1. As2Te3, sheet: LDA electron affinity (EA) 4.55 eV
2. LaIrSn [P-62m, no. 189], (10-10) surface, 19.3 Å thick film: GGA-PBEsol mean density of states in a window of roughly ±0.2 eV centred on EF 0.700 states/eV per atom
3. Mo3Al8 [C2/m, no. 12], (100) surface, 9.0 Å thick film: MGGAC work function Φ 4.14 eV
4. LaSeS [Cm]: HSE mass density 4.939 g cm⁻³, average nearest-neighbor distance 2.657 Å, lattice constant a 14.81 Å, b-axis lattice constant 4.275 Å, lattice parameter c 5.750 Å, conventional unit cell angle β 112.7 °
5. KGaH2 [Cmcm, no. 63], (001) surface, 4.5 Å thick film: HISS calculated lowest direct band-gap energy E_dir 2.150 eV
6. MoNi2Cu [P4/mmm, no. 123]: mBEEF mean density of states in a window of roughly ±0.2 eV centred on EF 0.709 states/eV per atom, average Fermi velocity 3.779 10⁵ m/s
7. Fe3CoNi3 [R3m, no. 160], (11-20) surface, 3.7 Å thick film: GGA-PBEsol mean density of states in a window of roughly ±0.2 eV centred on EF 1.191 states/eV per atom, spin polarization near EF -74.48 %, largest local magnetic moment (spin contribution) 2.968 μ_B
8. Pb3SSe2 [C2/c], (010) surface, 12.8 Å film: HSE electron affinity (EA) 3.34 eV
9. Sr2SbBr, (001)-oriented slab, film thickness ~10 Å, {100}-oriented with respect to the parent cubic axes: GW (G0W0 from r²SCAN) calculated lowest direct band-gap energy E_dir 2.572 eV
10. Pd4Au2Cu5 [C2/m, no. 12], (100) surface, 12.8 Å thick film: HSE03 work function Φ 4.69 eV
11. Nb2TiVO8 [Imm2, no. 44]: PET-OMat-S (machine-learned potential) frequency of the lowest Γ-point optical mode (negative values denote imaginary frequencies) 73.21 1/cm
12. Co3Pt2Pd2Ni [P-4m2, no. 115], indium at the palladium position (In_Pd), 1/8 substitution: r²SCAN+rVV10 mean density of states in a window of roughly ±0.4 eV centred on EF 0.832 states/eV per atom, spin polarization near EF -65.81 %, total spin magnetic moment of the cell 33 μ_B, largest local magnetic moment (spin contribution) 2.194 μ_B